Computed values

Crystal, Symmetry, Theory, Heat of formation [eV per atom]
Bi3Te2Se, P-3m1, r2SCAN+D4, -0.28